Simulation summary

Formula; Symmetry; Case; Theory; Result
Ti5O7; C2/m; (10-1)-oriented surface; DFT (r2SCAN); surface energy γ 1.31 J/m2
orthorhombic ZnSiN2; Pna21; (110) surface; r2SCAN+rVV10; surface energy γ 2.33 J/m2
KHTe2O6F2; P1; -; derived from HSE06, and from the study of self-trapping (r2SCAN+rVV10, with the carrier's self-interaction removed), with any spin-orbit correction; calculated energy gap, corrected for any spin-orbit coupling, minus the depth of the self-trapped hole (STH) state measured from the VBM 1.21 eV
MgPt; P4/mmm; (100)-oriented surface; DFT (r2SCAN); surface energy γ 1.73 J/m2